First-principles data

1. AgRh3V2O10 in R-3m: r2SCAN+rVV10 bulk modulus B 100 GPa